Calculated properties

Compound  Symmetry  System  Method  Remark  Work function [eV]
(010) Mn2Fe2Co surface  Cm  3.6 Å thick film  DFT-r2SCAN  doubtful  3.88
3R-NbS2  R3m  atomically thin sheet, 4L  rev-vdW-DF2  -  6.34